Calculated properties

[r2SCAN+rVV10] non-crystalline HfO2 carrying 6.7 OH per nm² of surface, Si atom (bonded to 2 N and 2 C) of intact adsorbed SiMe2(NMe2)2, surface coverage 0.84 nm⁻² (remark: one small patch, and a learned potential made the glass): shortest Si–N bond = 1.71 Å, maximum bond distance r_max(Si–N) = 1.81 Å, shortest Si–C bond = 1.85 Å, maximum bond distance r_max(Si–C) = 1.88 Å, height h above the top non-H atom of the adsorbate-free slab = 0.4 Å
[HISS + one-dimensional multiphonon theory with HSE06 coupling] HfZrO4 [Pc], Ga on Hf's site, net spin 0 μB at charge -1 and 1 μB at charge -2 (remark: one charge is never the lowest (negative U); from an extrapolated curve; such values missed their lab check badly, and real capture can be far faster): electron-capture cross section of the -1 charge state at 300 K, direct multiphonon process = 6.1e-21 cm²
[r2SCAN] InGaZnO4 (amorphous), In atom (bonded to 6 O; 3.10 Å from the defect) at interstitial H (charge +1; as a hydroxyl; nearest metals Ga at 2.4 Å, Zn at 2.5 Å, In at 2.7 Å, Ga at 2.8 Å and In at 3.1 Å) (remark: not checked against measurements; a learned potential made the glass; without the cell's charged background, about 0.2 eV higher per unit of positive charge; with the core hole its sign may differ): ΔE_B(In 1s, initial state) with respect to the pristine-film In average = -0.37 eV, In 1s binding energy shift without final-state effects, relative to the same atom in the absence of the defect = 0.13 eV
[rev-vdW-DF2] reaction Al(EtCp)(CH3)* → Al(CH3)* + (EtCp)* on Al/Ir-terminated IrAl(110): TS Al···C distance (bond cleavage) = 2.48 Å, imaginary frequency of the transition state (magnitude, rigid slab) = 127 cm^-1, net charge on the adsorbate at the saddle point (Bader partitioning) = 0.67 e, zero-point energy contribution to the forward activation barrier = -0.03 eV
[PBEsol] Ti2Pd3 [Cmcm], r2SCAN structure, axes c < b < a: Sharvin conductance per unit area through the (111) plane = 0.485 ×10¹⁵ S/m²
[r2SCAN] interstitial H at the Σ7 (321)[-111] symmetric tilt grain boundary in CsCl-type NiAl, 1.09 solute atoms/nm² (remark: not checked against measurements): E_seg (best site, relative to the matching site in bulk NiAl, negative if bound) = -0.54 eV
[rev-vdW-DF2] CCF3 adsorbed on Ir(111): minimum adsorbate–surface C–Ir distance = 2.02 Å, C–C bond length in the adsorbate = 1.51 Å, adsorbate C–F bond length = 1.35 Å
[PBEsol ΔSCF on r2SCAN+rVV10 geometries] (101) surface of α-cristobalite SiO2 with a single-silanol density of 4.9 nm⁻², O atom (in C6H20HfN3O3Zr; bonded to H and Hf; accepting an H bond from O) of the adsorbed product of the step Hf-O-H* + Zr(NMe2)4 → Hf-O-Zr(NMe2)3* + HNMe2 (earlier: HfCl4 binds at O-H and loses Cl as HCl, then H2O replaces the grafted group's Cl with OH, releasing HCl (three times)), surface coverage 0.61 nm⁻² (remark: its lab check passed, but had no case like this; the product may have lower forms): O 1s binding energy (referenced to the vacuum level of the adsorbate-free surface, calibrated to one measured line) = 537.92 eV, oxygen 1s core-electron binding energy shift (ΔCEBE) from the same level in the substrate = -0.02 eV
[RPBE on r2SCAN+rVV10 geometries] shorted metal-ferroelectric-metal structure of Pca2_1 Hf0.5Zr0.5O2(001) with B-terminated TiB2(0001) as top and bottom electrodes, 8-cation-plane slab with ordered cations, TiB2 in the AlB2 structure epitaxially strained to the slab, atomically abrupt contacts, no domain walls, zero of polarization at cubic fluorite (remark: not checked against measurements): E_z in the film (+z along the out-of-plane polarization) = 3.4 MV/cm
[r2SCAN with HSE06 band edges] ordered Ga0.125Al0.875N [Cm, #8], Y_Ga defect, alloy with ordered site occupancies: max. stable charge state q = 1 e, lower limit of the stable charge states = 0.00 e
[transition-state theory on ωB97M-V//r2SCAN+rVV10] NH2/NH-terminated amorphous Si3N4 (4.3 NH2/nm², 4.3 NH/nm²), bis(ethylcyclopentadienyl)ruthenium adsorbed on a full inhibitor layer of butylamine (bound by BuNH2 → C4H11N*; 1.7 per nm²), less one molecule per cell,, A = 1.16 nm², P = 10 Pa (remark: not checked against measurements; one patch of a glass that a learned potential made; the slab has a lower form; with estimated vibrations): log₁₀ of the equilibrium fractional surface coverage of the undissociated molecule at 250 °C, reactions excluded = -3.7
[rev-vdW-DF2] hydroxyl-terminated α-Al2O3(0001) (15.3 μ-OH/nm²), band of the O-H stretch of hydrogen-bonded OH bonded to two Al (the 2nd highest in wavenumber of 3 such; 3 modes per cell) at the reacting site after the step O-H* + MoF6 → O-MoF5* + HF, 1.4 nm² surface cell (remark: the product may have lower forms): bond length averaged over the stretching bonds = 0.973 Å
[transition-state theory on r2SCAN+rVV10] clean ruthenium (0001) surface, reaction MoO2Cl2 → MoOCl2* + O* at a full inhibitor layer of ethanol (bound by EtOH → C2H5O* + ½ H2; 5.7 per nm²), less one molecule per cell,, A = 1.57 nm², P = 10 Pa (remark: not checked against measurements; from a constrained structure, not a true saddle; the adsorbed precursor is ionized, so this holds only at about one per cell; the inhibitors move aside, over an unknown barrier; the rate leaves out the wait in a deeper state, so may be far too fast; the top may be a constrained point on the way into the layer; with estimated vibrations): activation energy of the reaction from the adsorbed state, from the local Arrhenius slope at 400 °C = 0.06 eV, log10 of the pre-exponential factor for the reaction from the adsorbed state in s⁻¹ at 400 °C = 12.2, log10(k/s⁻¹) from the adsorbed state at 400 °C = 11.7
[PBEsol on r2SCAN geometries] VN (vanadium(III) nitride) [P-6m2, #187], vacancy-assisted Cu migration, occupying the N lattice site, associated with a missing N atom (remark: the same calculation in r2SCAN missed its lab check; an upper bound): extrinsic diffusion activation energy (fixed vacancy concentration) = 2.18 eV
[ωB97M-V] the gas-phase reaction SbH2Cl → SbH + HCl (remark: the program warned about an electronic state): absolute value of the TS imaginary frequency = 330 cm^-1, Sb···H separation in the TS structure for the bond undergoing scission = 2.109 Å, Sb···Cl separation in the TS structure for the bond undergoing scission = 2.709 Å, Cl-H distance of the forming bond at the TS = 1.392 Å
[scalar-relativistic r2SCAN] free pair of neutral nitrogen and iron atoms, lowest state found, V(r)/(Z_1Z_2e²/4πε_0r) (remark: not checked against measurements): screening function χ at an internuclear separation of 0.4 Å = 0.114, screening function χ at an internuclear separation of 0.45 Å = 0.0923, screening function χ at an internuclear separation of 0.5 Å = 0.0736, screening function χ at an internuclear separation of 0.6 Å = 0.0447, screening function χ at an internuclear separation of 0.7 Å = 0.0269, screening function χ at an internuclear separation of 0.8 Å = 0.0162
[HSE06] O vacancy with two H inside, in amorphous InGaZnO (cation ratio In:Ga:Zn = 2:3:1) (remark: a learned potential made the glass; not checked against measurements; in r2SCAN it would probably ionise first at some sites): site-to-site variation (standard deviation) of the lowest single-step migration energy, H moving among metals at charge 0 = 0.51 eV
[PBEsol (partly with r2SCAN force constants) + T-matrix and Boltzmann transport] zinc-blende InP [F-43m], Ge on In's site, charge +1, no free-carrier scattering, 1e20 defects/cm³ (remark: the same calculation in r2SCAN missed its lab check on dopants that give free carriers): mean inverse phonon lifetime at 0.5 THz from the defect mass difference alone = 0.0080 ns⁻¹, mean inverse phonon lifetime at 1 THz from the defect mass difference alone = 0.17 ns⁻¹, mean inverse phonon lifetime at 1.5 THz from the defect mass difference alone = 1.8 ns⁻¹, mean inverse phonon lifetime at 2 THz from the defect mass difference alone = 14 ns⁻¹, mean inverse phonon lifetime at 3 THz from the defect mass difference alone = 14 ns⁻¹
[r2SCAN+rVV10] one Ru atom on a free-standing 1H-WSe2 sheet missing one complete WSe_6 trigonal prism (remark: not checked against measurements; the empty opening is metastable; the atom falls into the opening, which then holds it; leaving the opening costs more): activation energy for penetration of the sheet from the site where it lands = 0.00 eV
[r2SCAN] amorphous GaZnO_x (Ga/Zn = 5/1), Ga atom (neighbours O at 1.84, 1.86, 1.86 and 1.86 Å; nearest metal Ga at 2.75 Å; 4.21 Å from the defect) at an O vacancy holding one H (charge 0; as H on metal; the missing O was bonded to 3 Ga; nearest metals Ga at 1.6 Å, Ga at 1.7 Å, Ga at 1.9 Å, Zn at 3.2 Å and Ga at 3.3 Å) (remark: not checked against measurements; a learned potential made the glass; this method's Ga and In couplings were 30 to 70% too small in two measured radicals; the isotropic part lacks core polarization; this form is never the stable one in HSE06): ⁶⁹Ga isotropic hyperfine coupling constant = 71.6 MHz, ⁶⁹Ga principal hyperfine coupling (smallest in magnitude) = 69.3 MHz, intermediate-magnitude ⁶⁹Ga A-tensor principal component = 69.5 MHz, largest-magnitude ⁶⁹Ga A-tensor principal component = 75.8 MHz
[r2SCAN] MoSi2 (moly disilicide) [I4/mmm, #139], freestanding 1.13 nm (110) film, 5 atomic layers thick, top surface covered by an ordered nitrogen overlayer at 5.6 atoms nm⁻² (remark: not checked against measurements): adsorption energy per N atom relative to ½ N2 (negative = bound, no ZPE) = -0.63 eV
[r2SCAN+rVV10//rev-vdW-DF2] reaction Ti(N(CH3)2)2(C2H5)Cl* + H* → Ti(N(CH3)2)2Cl* + C2H6* on Al-terminated γ-TiAl(110) (remark: this method puts whole depositions too far uphill; the slab's lower magnetic state isn't used): ΔE_rxn (species adsorbed separately) = -0.13 eV
[RPBE at r2SCAN's lattice] Si (elemental silicon), C_i defect, charge 0, C2v symmetry, local vibrational mode: the highest of 2: vibrational wavenumber in the harmonic approximation using a cell with 64 sites and a single k point = 949 cm^-1
[r2SCAN] Ga2O3 (amorphous), Ga atom (neighbours O at 1.80, 1.84, 1.87 and 1.88 Å; nearest metal Ga at 3.13 Å; 4.11 Å from the defect) at an O vacancy (charge +1; the missing O was bonded to 3 Ga; nearest metals Ga at 1.6 Å, Ga at 2.8 Å, Ga at 2.9 Å, Ga at 3.2 Å and Ga at 3.3 Å) (remark: a learned potential made the glass; this form is never the stable one in HSE06): site-projected s spin magnetisation (PAW sphere) = 0.007 electrons, p-projected spin density integrated over the atomic PAW sphere = 0.006 electrons, net spin of d character in the atom's projector augmented-wave sphere = 0.001 electrons